one-shot HSE06 on r2SCAN+rVV10 orbitals and geometries predicts that a free-standing (100) film of 6 cation layers cut from polar orthorhombic (Pca21) ZrO2 (polar axis c, 1×2 cell, bare, doped with 1 Al for Zr and 1 interstitial H per 51 Å² cell, dopants in the outermost cation layer) (remark: not checked against measurements; the doped film is only metastable; the k-mesh can miss a band edge) has an ionization energy of the surface near the dopants of 8.34 eV, an E_vac − E_VBM at the far surface of 8.35 eV, a χ (dopant-side surface) of 3.12 eV, a χ (surface far from the dopants) of 3.13 eV and a calculated bandgap (counting any surface states) of 5.2 eV. LAK on r2SCAN geometries gives GaN (P63mc) with Te on 1.39% of the N sites (6.1×10²⁰ cm⁻³) (periodic array of neutral dopants, at the undoped r2SCAN lattice, no spin-orbit coupling) (remark: the same calculation in HSE06 missed its lab check) a band-filling shift of the absorption edge for as many electrons in the rigid bands of the dopant-free host of 1.049 eV, an optical effective mass of the undoped host in the rigid-band approximation at the same electron concentration of 0.373 m0 and an unscreened plasma energy of the undoped host in the rigid-band approximation at the same electron concentration of 1.50 eV. HSE06 hybrid DFT gives Cu on C's site in C (space group Fd-3m) (net spin 2 μB at charge +1 and 3 μB at charge 0) (remark: the spin is unsure; such values missed their lab check) an E(q = +1, R_eq of q = 0) − E(q = +1, R_eq of q = +1) of 0.17 eV, a Huang–Rhys factor on the q = +1 potential energy surface, starting from the q = 0 structure of 3.8, a ħω_eff, charge state q = +1, along the +1/0 configuration coordinate of 45 meV, an E(q = 0, R_eq of q = +1) − E(q = 0, R_eq of q = 0) of 0.17 eV, a Huang–Rhys factor on the q = 0 potential energy surface, starting from the q = +1 structure of 3.8 and a ħω_eff, charge state q = 0, along the +1/0 configuration coordinate of 45 meV. RPBE//r2SCAN+rVV10 gives the reaction La* + 3 F* + C2H6(g) → La vacancy + LaF2(C2H5)(g) + HF(g) at a top La atom (originally bonded to 9 F) on LaF₃(0001) (1.33 nm² surface cell) (remark: r2SCAN+rVV10 missed its lab check on which materials etch) a net reaction energy per atom removed of 5.84 eV. HSE06 on r2SCAN geometries gives a Ga atom (bonded to 5 O at 1.87 to 2.06 Å) in amorphous In-Ga oxide (In:Ga = 1:1) (defect-free, quenched sample 1) (remark: such values missed their lab check; a learned potential made the glass) a C_Q(⁷¹Ga) of 14.4 MHz. HSE06 on r2SCAN+rVV10 geometries gives Mg in place of Ga at the 180° domain wall on (10-10) in wurtzite GaN (the zigzag inversion boundary IDB*, charge -1, one defect per 99 Å² of wall) (remark: not checked against measurements; uncorrected for its images' field, which can attract the wall) a domain-wall binding energy of the defect (positive = bound) of 0.095 eV and an absolute difference in defect energy between the two domains of 0.000 eV. HSE06 ΔSCF predicts that a Ga atom (bonded to 3 O at 1.75 to 1.83 Å and 1 F at 1.92 Å; bonded to the added F; 1.1 Å into the amorphous InGa3Zn2O8 from the interface) at an O vacancy with added F (charge +1; 0.8 Å into the amorphous InGa3Zn2O8 from the interface) in a stack of amorphous HfO2 on amorphous InGa3Zn2O8 (remark: atoms' shifts narrowly missed their lab check; one small model of the interface; includes a wider rearrangement of the stack) has a Ga 2p XPS peak shift toward higher binding energy from the average position inside the amorphous InGa₃Zn₂O₈ before the defect is introduced of 0.09 eV. ωB97X-D3(BJ) predicts that gaseous HOCl⁻ (doublet, in loosely held pieces, anion of: hypochlorous acid) has an O–H distance of 1.008 Å, an O–Cl distance of 3.053 Å and a Cl–O–H angle of 0 deg. rev-vdW-DF2 gives AlH_ads on iridium (111) a shortest interfacial Al–Ir bond, adsorbate Al to surface Ir of 2.51 Å and an Al–H bond length in the adsorbate of 1.58 Å. harmonic transition-state theory on rev-vdW-DF2 predicts that the surface reaction HCHO* → HCO* + H* on the Si-terminated MnP-type RhSi(011) surface (axes b < a < c) (remark: this method missed its lab check on barriers) has a log10(k_1/s⁻¹), forward step, T = 200 °C of 4.1, a log10(k_1/s⁻¹), forward step, T = 300 °C of 5.6, a log10(k_1/s⁻¹), forward step, T = 400 °C of 6.7, a base-10 logarithm of the per-site reverse rate constant in s⁻¹ at 300 °C and unit coverages of 8.4 and a log10 of the reactive sticking coefficient at 300 °C of 0.0. harmonic transition-state theory on RPBE//rev-vdW-DF2 gives the reaction CH3C(CH)CH* → CH3CCH* + CH* on Al/Ir-terminated IrAl(110) a log10(k_1/s⁻¹), forward step, T = 200 °C of -3.7, a log10(k_1/s⁻¹), forward step, T = 300 °C of -1.0, a log10(k_1/s⁻¹), forward step, T = 400 °C of 1.0 and a base-10 logarithm of the per-site reverse rate constant in s⁻¹ at 300 °C and unit coverages of 1.2. transition-state theory on r2SCAN+rVV10 gives bis(tert-butylimido)bis(dimethylamido)molybdenum adsorbed on clean tungsten (110) surface (1.48 nm² supercell) an Arrhenius activation energy for molecular desorption (250 °C) of 5.58 eV, a base-10 logarithm of the Arrhenius A factor for non-dissociative desorption in s⁻¹ at 250 °C of 24.5, a log10 of the first-order rate constant for molecular desorption in s⁻¹ at 150 °C of -42.0, a log10 of the first-order rate constant for molecular desorption in s⁻¹ at 250 °C of -29.3, a log10 of the first-order rate constant for molecular desorption in s⁻¹ at 350 °C of -20.7 and a log10 of the first-order rate constant for molecular desorption in s⁻¹ at 450 °C of -14.5. PBE0-D3(BJ)/SMD//B3LYP-D4 predicts that the reaction in which aqueous H₂O₂ oxidizes the germanium–germanium bond of the Ge(GeH₃)(SiH₃)(OH)-GeH₃ cluster model for SiGe (stepwise oxidative pathway, 1 M etchant, 3 added explicit waters) (remark: this method missed its lab check; the change with temperature is unreliable; ωB97M-V's barriers for Ge and SiGe are far above those from measured etch rates) has a common logarithm of the transition-state theory (TST) rate per bond per second in 1 molar etchant at 80 °C of -8.8. r2SCAN meta-GGA predicts that a Zn atom (neighbours O at 1.88, 1.92, 1.98 and 2.18 Å; nearest metal In at 3.00 Å; 1.92 Å from the defect) at an O vacancy (charge +1; the missing O was bonded to 1 In and 3 Zn; nearest metals Zn at 1.9 Å, Zn at 2.0 Å, In at 2.2 Å, Zn at 2.4 Å and Ga at 3.4 Å) in amorphous-phase InGaZnO₄ (remark: not checked against measurements; a learned potential made the glass; it may ionize in a larger cell; the isotropic part lacks core polarization; this form is never the stable one in HSE06) has an isotropic part of the ⁶⁷Zn hyperfine interaction of 33.3 MHz, a zinc-67 principal hyperfine parameter A of smallest magnitude of 31.7 MHz, a ⁶⁷Zn hyperfine tensor eigenvalue of second-largest magnitude of 31.9 MHz and a principal ⁶⁷Zn hyperfine coupling constant of largest magnitude of 36.3 MHz. HSE06 on r2SCAN+rVV10 geometries predicts that polar orthorhombic (Pca21) HfO2 with Zr on 75% of the cation sites, with the dopants filling adjacent cation planes in turn, normal to the polar phase's c axis (stress-free, Zr24Hf8O64 cell, uniform polarization reversal through the tetragonal structure) has a calculated bandgap (at the transition state) of 5.9 eV. r2SCAN meta-GGA gives an H atom (of a hydroxyl; nearest O at 0.970 and 2.37 Å; its O has Zn at 2.03 Å (which has 5 O), Zn at 2.07 Å (4 O), In at 2.48 Å (6 O)) at interstitial H (charge -1; as a hydroxyl; nearest metals Zn at 2.4 Å, Zn at 2.5 Å, Zn at 2.6 Å, In at 2.8 Å and Zn at 3.1 Å) in amorphous In-Ga-Zn-O (In:Ga:Zn = 1:1:2) (remark: such values missed their lab check, which had only other elements; a learned potential made the glass; it may ionize in a larger cell; metals trap two of the electrons, and in HSE06 such forms are almost never as stable as charge +1) a ²H QCC (C_Q) of 0.289 MHz and a η (EFG) of 0.05. HSE06 hybrid DFT predicts that an N dangling bond (backed by two Si) near the interface of SiO2 on Si3N4 (model 2) (z = 5.1 Å into amorphous Si₃N₄, with z = 0 at interface 1) (remark: one site in one model) has a net spin moment of the cell at charge +1 of 0.00 μ_B, a nearest-neighbor distance of the N atom, to N, charge state +1 of 1.55 Å and an IAO charge of the N atom, charge state +1 of -0.76 e. ωB97M-V//ωB97X-D3(BJ) gives the gas-phase dissociation CoCp(CO)(N2)⁻ → CoCp(CO)⁻ + N2 (remark: not checked against measurements; the double hybrid and the other functionals disagree; spin-contaminated; the ion is at best metastable) a dissociation energy at 0 K of -0.12 eV. r2SCAN+rVV10 predicts that 2,2,6,6-tetramethyl-3,5-heptanedione (enol) adsorbed on TiN(111), with a full layer of NH in the places of the next N (molecular adsorption, coverage 0.68 nm⁻²) (remark: an idealized termination) has a shortest H-bond distance r(H···O), surface N-H donor of 2.28 Å. PBE0-D3(BJ)//ωB97X-D3(BJ) predicts that the gas-phase silylation Zn(C2H5)2 + Si2H6 → Zn(C2H5)(SiH3) + SiH3CH2CH3 (remark: not checked against measurements) has a singlet TS enthalpy relative to isolated reactants (T = 298 K) of 120.4 kJ mol⁻¹. HSE06 hybrid DFT predicts that Clᵢ in wurtzite cadmium(II) selenide (space group P6₃mc, no. 186) (remark: a lower state may be missing; spin-orbit coupling matters here, and is left out; the guest may have taken a host atom's site; this method missed its lab check) has a (-/+) thermodynamic transition level above the valence band edge of 0.93 eV and a (-/+) thermodynamic transition level below the conduction band edge of 0.66 eV. HSE06 hybrid DFT gives Ti_In in wurtzite indium(III) nitride (space group P6₃mc, no. 186) (remark: a further charge may be stable; this method missed its lab check) a highest stable charge state of 1 e and a q_min (lowest stable charge state) of 0.00 e. transition-state theory on rev-vdW-DF2//r2SCAN+rVV10 predicts that the reaction Ta(NMe2)5 → C10H29N5Ta* + H* (by C-H scission; Ta(NMe2)5 = pentakis(dimethylamido)tantalum) at a full inhibitor layer of acetic acid (bound by AcOH → C2H3O2* + ½ H2; 7.6 per nm²) on clean ruthenium (0001) surface (1.57 nm² supercell, gas pressure 10 Pa) (remark: not checked against measurements; from a constrained structure, not a true saddle; the final products' energy is unknown; the inhibitors move aside, over an unknown barrier; with estimated vibrations) has a log10 of the net turnover frequency in s⁻¹ at 150 °C, neglecting competing reactions of -58.8, a log10 of the net turnover frequency in s⁻¹ at 250 °C, neglecting competing reactions of -48.8 and a log10 of the net turnover frequency in s⁻¹ at 350 °C, neglecting competing reactions of -41.9. harmonic transition-state theory on RPBE//rev-vdW-DF2 gives the ligand detachment step [Al(N(CH₃)₂)(Me-amd)]_ad → [Al(N(CH₃)₂)]_ad + [Me-amd]_ad on the Al/Rh-terminated RhAl(110) slab (Me-amd: N,N'-dimethylacetamidinate) a log10(k_1/s⁻¹), forward step, T = 200 °C of -1.2, a log10(k_1/s⁻¹), forward step, T = 300 °C of 1.2, a log10(k_1/s⁻¹), forward step, T = 400 °C of 2.8 and a base-10 logarithm of the per-site reverse rate constant in s⁻¹ at 300 °C and unit coverages of 5.5.